beta-trisilicon tetranitride in P6<sub>3</sub>/m, (Al<sub>Si</sub> + O<sub>N</sub>) complex, N site surrounded by 3 Si atoms averaging 1.73 Å away, m<sub>tot</sub>(q = -1) = 1 μB, m<sub>tot</sub>(q = -2) = 0 μB; hybrid DFT (HSE06) (remark: one charge is never the lowest (negative U); the pair isn't bound at some charges; from an extrapolated curve; such barriers missed their lab check, and real ones can be far lower); hole capture barrier E<sub>b</sub> (classical, CCD, initial charge state q = -2) 2.37 eV
elementary step *HCOOH → *CHOH + *O on Rh(111) in the presence of 1.9 adsorbed MeCp per nm², slab area 1.57 × 10⁻¹⁴ cm² per cell; RPBE//rev-vdW-DF2 (remark: the clean surface's cell may differ in width); ΔE<sub>TS</sub> relative to the clean surface (gas-phase reference for both) 0.07 eV
antimonselite (diantimony triselenide), H<sub>i</sub> center; DD-RSH-CAM (remark: a lower state may be missing; this method missed its lab check); most positive stable charge state 1 e; q<sub>min</sub> (lowest stable charge state) -1 e
wolfram (W) in Im-3m, ordered Al-for-W substitution (1 per 16 W sites), charge-neutral W<sub>15</sub>Al cell with Pm-3m symmetry, uniaxial tensile loading along [100], all other stress components relaxed to zero; DFT (r2SCAN); elastic strain energy per atom under a tensile strain of 1% 2.0 meV atom⁻¹; elastic strain energy per atom under a tensile strain of 2.5% 11.7 meV atom⁻¹; elastic strain energy per atom under a tensile strain of 5% 43.4 meV atom⁻¹; elastic strain energy per atom under a tensile strain of 7.5% 90.4 meV atom⁻¹; elastic strain energy per atom under a tensile strain of 10% 146.7 meV atom⁻¹; elastic strain energy per atom under a tensile strain of 12.5% 207.8 meV atom⁻¹
gas-phase formation of Ir(PH<sub>2</sub>)F<sub>5</sub> and HF from IrF<sub>6</sub> and PH<sub>3</sub> by protonolysis; r2SCAN-D4//ωB97X-D3(BJ) (remark: the same calculation in ωB97M-V missed its lab check on activation energies; strong spin-orbit coupling is left out); enthalpy of TS 1 of 2 at 298 K relative to the separated reactants, quartet surface 13.1 kJ/mol
aqueous conversion of [Bi(NH2OH)2(H2O)6]³⁺ (distorted dodecahedral, singlet, ligand bound by 2 O on N, protonated at amine N ×2) to [Bi(NH2OH)2(H2O)4]³⁺ (octahedral, singlet, ligand bound by 2 O on N, protonated at amine N ×2), balanced by liquid water; ligand, in any protonation state: hydroxylamine; r2SCAN-D4/SMD//B3LYP-D4 with no outer waters (remark: not checked against measurements); ΔG° at 25 °C 2.0 kJ/mol
amorphous gallium zinc oxide with an atomic Ga:Zn ratio of 2:1, Ga atom (with a share of the trapped electrons; neighbours O at 1.88, 1.92 and 2.06 Å; nearest metal Zn at 2.41 Å; 2.23 Å from the defect) at an O vacancy (charge 0; the missing O was bonded to 2 Ga and 2 Zn; nearest metals Zn at 2.1 Å, Ga at 2.2 Å, Ga at 2.2 Å, Zn at 2.3 Å and Ga at 3.5 Å); LAK on r2SCAN geometries (remark: such values missed their lab check; a learned potential made the glass); C_Q(⁷¹Ga) 31.4 MHz; asymmetry η<sub>Q</sub> of the quadrupole coupling tensor 0.85
Cd-doped AlAs (F-43m, 6.8×10²⁰ cm⁻³, 3.12% of Al sites substituted), regularly spaced neutral dopants, constrained to the pristine r2SCAN cell, no SO coupling; DFT (r2SCAN) (remark: not checked against measurements); VBM position above E<sub>F</sub> 0.118 eV; height of the conduction-band minimum (CBM) above the Fermi energy 1.840 eV